{"formula": "Hf–O bond cleavage in HfF₃-OHf(OH)₃ (a cluster model of HfO₂) by H₃PO₄ in aqueous solution", "case": "3 extra explicit H2O, [etchant] = 1 M, incoming ligand coordinates to the metal first", "xc": "r2SCAN-D4/SMD//B3LYP-D4", "remark": "this method missed its lab check; the change with temperature is unreliable; the metal has fewer neighbors than in many solids, so may react far more easily than its film; the metal may hold too few waters; ωB97M-V's barriers on metals are below measured ones; forms with a further bridge, which can be much lower, were left out", "log10 of the Eyring rate per bond in s⁻¹ (80 °C, 1 mol/L of etchant)": 6.2, "log10 of the Eyring rate per bond in s⁻¹ (160 °C, 1 mol/L of etchant)": 7.5}
{"formula": "an extra O atom in amorphous Mo36Si18N46", "case": "in one cell, at the highest saddle of the easiest endless path, with nearby atoms Mo 1.91, Mo 1.98, Mo 2.03, Mo 2.04 Å away, without zero-point energy", "xc": "DFT-r2SCAN", "remark": "not checked against measurements; the glass itself settled at a saddle, which makes this unsure; a most stable site has a host atom moved to another place, and a lower one may have been missed; for H in metallic glasses such barriers are mostly above the measured ones; a learned potential made the glass", "activation energy of diffusion [eV]": 3.27}
{"formula": "free-standing GeO₂(101) thin film (rutile, P42/mnm, 6 cation layers)", "case": "oxygen added in peroxide form, 2 O per side in a 46 Å² (2×1) cell", "xc": "LDA on r2SCAN+rVV10 geometries", "remark": "not checked against measurements", "surface energy (mean of both faces, relative to the crystal and free O2 at 0 K) [J/m2]": 2.0, "energy relative to the bulk rutile (P42/mnm) phase and free O2 at 0 K [meV per cation]": 489.0, "energy change from the bare film (per O added as a peroxide, taking up O2, negative if favorable) [eV]": 0.124, "magnitude of the difference between its faces' vacuum levels [eV]": 0.00}
{"formula": "amorphous Ga-Zn oxide (Ga:Zn = 1:2)", "case": "O atom (bonded to 1 Ga and 2 Zn; to 2 Ga and 2 Zn without the defect; 3.95 Å from the defect) at interstitial H (charge +1; as a hydroxyl; nearest metals Zn at 2.4 Å, Zn at 2.5 Å, Zn at 2.6 Å, Zn at 3.2 Å and Zn at 3.2 Å)", "xc": "HSE06 on r2SCAN geometries", "remark": "such values missed their lab check; a learned potential made the glass", "quadrupole coupling C_Q of ¹⁷O [MHz]": -2.99}
{"formula": "otherwise H-terminated Ge(110)", "case": "reaction SiH2CH3* + H* → SiH2* + CH4(g) (elimination from an adsorbed fragment; the group's CH3 leaves with the other site's H) at two bonded surface atoms (Ge-SiH2CH3 and Ge-H), surface supercell of 1.36 nm²", "xc": "RPBE//r2SCAN+rVV10", "remark": "not checked against measurements", "activation barrier (largest rise from a minimum to a saddle) [eV]": 2.42}
{"formula": "bilayer of a-Al₂O₃ on top of a-In₃GaZn₂O₈", "case": "Ga atom (bonded to 3 O at 1.83 to 1.90 Å and 1 N at 1.91 Å; bonded to the added N; 0.4 Å into the amorphous In3GaZn2O8 from the interface) at an O vacancy with added NH (charge 0; 1.1 Å into the amorphous In3GaZn2O8 from the interface) in a stack", "xc": "HSE06 ΔSCF", "remark": "atoms' shifts narrowly missed their lab check; one small model of the interface", "core-level Ga 2p binding-energy shift (relative to the mean line inside the amorphous In3GaZn2O8 without the defect) [eV]": -0.34}
{"formula": "hydroxylated m-HfO₂(-111) with 2.3 terminal and 2.3 bridging OH groups per nm²", "case": "band of the Hf-O stretch of O bonded to three Hf and Mo (mixed with the Hf-O stretch of O bonded to Hf and Mo; Mo-O stretch of O bonded to three Hf and Mo; one mode per cell) at the reacting site before the step O-H* + O-MoO2Cl* → (O)2MoO2* + HCl (earlier: MoO2Cl2 binds at O-H and loses Cl as HCl), simulation cell of 1.3 nm²", "xc": "rev-vdW-DF2", "remark": "such values missed their lab check in r2SCAN+rVV10; other bonds also changed, which the equation doesn't show; less sure, as it couples to atoms that were held", "harmonic wavenumber [cm-1]": 522}
{"formula": "surface-hydroxylated α-Al₂O₃(0001) with bridge-bonded OH at an areal density of 15.3 nm⁻²", "case": "band of the bend of OH bonded to two Al (mixed with the Si-O stretch of O bonded to two Al and Si; the 2nd highest in wavenumber of 3 such; one mode per cell) at the reacting site before the step O-SiMe3* + AlMe3 → O-AlMe2* + SiMe4 (earlier: SiMe3(NMe2) binds at O-H and loses NMe2 as HNMe2), simulation cell of 1.4 nm²", "xc": "rev-vdW-DF2", "remark": "not checked against measurements", "infrared intensity (per cell, field normal to the surface) [km/mol]": 47}
{"formula": "exchange reaction Ti(CH₃)Cl₃(g) + AlCl₃(g) → TiCl₄(g) + Al(CH₃)Cl₂(g)", "xc": "transition-state theory with Eckart tunneling on PW6B95-D3(BJ)//ωB97X-D3(BJ)", "remark": "not checked against measurements; overstated, as the saddle lies below the reactants", "log10 of the rate constant in cm³ molecule⁻¹ s⁻¹ (100 °C, high-pressure limit)": -14.2, "log10 of the rate constant in cm³ molecule⁻¹ s⁻¹ (200 °C, high-pressure limit)": -14.3, "log10 of the rate constant in cm³ molecule⁻¹ s⁻¹ (300 °C, high-pressure limit)": -14.4, "log10 of the rate constant in cm³ molecule⁻¹ s⁻¹ (400 °C, high-pressure limit)": -14.5}
{"formula": "gas-phase reaction CoCp(CO)2 + SiH(OSiH3)3 → CoH(CO)2 + Si(OSiH3)3(cyclo[CHCHCHCHCH])", "case": "second reactant: a molecular model of a hydride; surface modeled: silica", "xc": "ωB97M-V//ωB97X-D3(BJ)", "Eckart tunneling factor at the highest transition state (100 °C, triplet path)": 1, "Eckart tunneling factor at the highest transition state (200 °C, triplet path)": 1, "Eckart tunneling factor at the highest transition state (300 °C, triplet path)": 1, "Eckart tunneling factor at the highest transition state (400 °C, triplet path)": 1}
{"formula": "reaction AlH(CH3)2* → Al(CH3)2* + H* on Al-terminated RuAl(100) precovered with 1.9 chd per nm²", "case": "1.61 nm² cell, chd: 1,3-cyclohexadiene", "xc": "rev-vdW-DF2", "remark": "this method missed its lab check on clean surfaces' barriers; the program warned about an electronic state", "activation barrier from the adsorbed reactant [eV]": 1.04, "reverse activation barrier from the separately adsorbed products [eV]": 0.43, "energy of the transition state relative to the gas-phase reactant [eV]": -1.02}
{"formula": "H-covered GaN(10-10) at a coverage of 4.1 H atoms/nm², starting from the clean surface", "case": "cell area 0.99 nm²", "xc": "r2SCAN+rVV10", "mean Bader charge (added H bonded to 1 N) [e]": 0.37, "mean H-N bond length (added H bonded to 1 N) [Å]": 1.021}
{"formula": "gaseous ZrOI2", "case": "name: diiodooxozirconium", "xc": "G0W0@ωB97X-D3(BJ)//ωB97X-D3(BJ)", "remark": "not checked against measurements", "binding energy of occupied level 1 (counted from the highest, with levels of like energy grouped) [eV]": 10.1, "binding energy of occupied level 2 (counted from the highest, with levels of like energy grouped) [eV]": 10.4, "binding energy of occupied level 3 (counted from the highest, with levels of like energy grouped) [eV]": 10.7, "binding energy of occupied level 4 (counted from the highest, with levels of like energy grouped) [eV]": 11.6, "binding energy of occupied level 5 (counted from the highest, with levels of like energy grouped) [eV]": 12.3, "binding energy of occupied level 6 (counted from the highest, with levels of like energy grouped) [eV]": 12.5}
{"formula": "WCl₆ adsorbed on Si-terminated tetragonal WSi₂(112) precovered with 4.8 CH₃ per nm²", "case": "A = 1.24 nm²", "xc": "rev-vdW-DF2", "remark": "includes a transfer of charge that depends on the cell, and is probably overstated", "longest W-Cl bond length within the adsorbate [Å]": 2.38}
{"formula": "(101)-oriented alpha-cristobalite SiO₂ with 4.9 Q3 Si-OH surface sites per nm²", "case": "band of the Si-O stretch of OH bonded to Si (mixed with the wag of CH2 bonded to C and Ru; motion of the slab's own bonds; the higher in wavenumber of 2 such; one mode per cell) at the reacting site after the step O-H* + Ru(EtCp)(dmpd) → O-Ru(dmpd)* + EtCpH (dmpd = 2,4-dimethylpentadienyl), simulation cell of 1.6 nm²", "xc": "r2SCAN+rVV10", "remark": "the product may have lower forms", "mean length of the stretching bonds [Å]": 1.622, "Cartesian force constant between the bond's two atoms (along the bond) [eV/Å²]": 26.8, "share of the named motion in the band [%]": 47}
{"formula": "the reaction CH2OH* → HCHO* + H* on Si/Ti-terminated Ti5Si3(0001)", "xc": "RPBE//rev-vdW-DF2", "remark": "not checked against measurements; the program warned about an electronic state", "reaction energy (each species adsorbed separately) [eV]": -1.69}
{"formula": "Cl-substituted ZnTe (F-43m, 1.56% Cl occupancy on the Te site, 2.8×10²⁰ cm⁻³)", "case": "periodically repeated neutral impurity, at the pure host's r2SCAN+rVV10 lattice constants, SOC not included", "xc": "DFT-r2SCAN", "remark": "not checked against measurements", "number of free electrons per dopant": 1}
{"formula": "gas-phase dissociative electron attachment e⁻ + V(iPr)Cl3 → V(iPr)Cl2⁻ (rearranged) + Cl", "xc": "CCSD(T)//ωB97X-D3(BJ)", "remark": "not checked against measurements; a large triples correction", "thermochemical threshold energy at 0 K [eV]": 1.66}
{"formula": "aqueous-phase oxidation of SiHF₂-SiH₃ (a model cluster for silicon) by ClO⁻ at the Si-Si bond", "case": "stepwise oxidative pathway, 1 M etchant, 3 added explicit waters", "xc": "ωB97M-V/SMD//B3LYP-D4", "remark": "this method missed its lab check; the vibrations don't confirm a saddle", "Gibbs energy of the first transition state relative to the separated reactants (Si-O forms, 25 °C) [kJ/mol]": 29.1}
{"formula": "tetragonal Ta₄N₅", "sg": "I4/m", "case": "Ni in solid solution, Δμ_i ≤ 0 and vacancy E_f ≥ 0 as the only bounds on the rich limits, no limits from other compounds", "xc": "optB86b-vdW on r2SCAN geometries", "remark": "not checked against measurements", "equilibrium activation energy of diffusion as an interstitial, from its most stable site (Ta-rich) [eV]": 6.20, "equilibrium activation energy of diffusion as an interstitial, from its most stable site (N-rich) [eV]": 6.18}
{"formula": "the gas-phase silylation Ir(acac)3 + SiH4 → Ir(SiH3)(acac)2 + Hacac", "case": "Hacac: acetylacetone (enol), acac: acetylacetonate", "xc": "ωB97M-V//ωB97X-D3(BJ)", "Eckart tunneling factor at the highest transition state (100 °C)": 1.5, "Eckart tunneling factor at the highest transition state (200 °C)": 1.3, "Eckart tunneling factor at the highest transition state (300 °C)": 1.2, "Eckart tunneling factor at the highest transition state (400 °C)": 1.1}
{"formula": "a shorted capacitor of tetragonal (P4mm) PbZr0.5Ti0.5O3 (001) between TiN(001) electrodes", "case": "17 cation planes thick, ending in (Zr,Ti)O2, ordered alloy, rock-salt TiN strained to fit the film, abrupt single-domain model", "xc": "LDA on r2SCAN+rVV10 geometries", "remark": "the same calculation in HSE06 missed its lab check; the electrode is strained by up to 5.5%; carriers spilled into the film in r2SCAN+rVV10, so barriers and fields reflect a pinned band edge, not the interface", "electron barrier (interface that the polarization points away from) [eV]": 0.18, "electron barrier (interface that the polarization points toward) [eV]": -0.34, "hole barrier (interface that the polarization points away from) [eV]": 2.16, "hole barrier (interface that the polarization points toward) [eV]": 2.68}
{"formula": "rhombohedral LaAlO₃", "case": "Va_La center, spin magnetic moments of 4 and 3 μB in charge states +1 and 0, respectively", "xc": "HISS", "remark": "the spin is unsure; such values missed their lab check", "effective phonon energy (charge +1, along the +1/0 configuration coordinate) [meV]": 28, "relaxation energy (charge 0, from the geometry of charge +1) [eV]": 1.37, "Huang Rhys factor (charge 0, from the geometry of charge +1)": 37, "effective phonon energy (charge 0, along the +1/0 configuration coordinate) [meV]": 32, "emission width at 0 K (electron capture at charge +1) [eV]": 0.50}
{"formula": "tetragonal GaAlSb₂", "sg": "P-4m2", "case": "H_Sb center, atomically ordered alloy", "xc": "DFT-HSE06", "remark": "a charge may not be stable; a further charge may be stable", "highest stable charge [e]": 2}